Simulation summary

crystal	space group	case	method	remark	result
ordered PbGe2.5Si2.5	P3m1	neutral silicon vacancy (site 3 of 5), 36-atom cell	TPSS	-	DOS within ~0.4 eV of EF 0.228 states/eV per atom
W2MoGeSi5	P1	-	PBE	-	DOS within ~0.4 eV of EF 0.146 states/eV per atom
CuAg3	Pm-3m	-	r2SCAN+D3(BJ)-ATM	-	DOS within ~0.4 eV of EF 0.285 states/eV per atom; enthalpy of mixing ΔH_mix with respect to pure Fm-3m silver and Fm-3m copper 99.79 meV atom⁻¹
W2MoSi6	Fmmm	niobium at the tungsten position, 1 in 6	optB88-vdW	-	DOS within ~0.4 eV of EF 0.179 states/eV per atom
TaNb2N3	P-6m2	bismuth at the niobium position, under +1.5% of biaxial strain in the (0001) plane, 1 in 8	vdW-DF-cx	-	DOS within ~0.4 eV of EF 0.202 states/eV per atom
maldonite (Au2Bi)	-	-	PBEsol	doubtful	DOS within ~0.4 eV of EF 0.217 states/eV per atom
TiMoTe4	P-6m2	antimony at the molybdenum position, 1 in 4	TPSS	-	DOS within ~0.4 eV of EF 0.656 states/eV per atom
InGaSbAs	R3m	lead at the indium position, 1 in 7	LDA	doubtful	DOS within ~0.4 eV of EF 0.190 states/eV per atom